Simulation summary

[r2SCAN+rVV10] copper niobium sulfide (CuNb2S4) [P3m1, No. 156]: largest atomic moment = 0.08 μB, magnetisation = 0.01 T, size of the spin polarisation at Fermi level = 14 %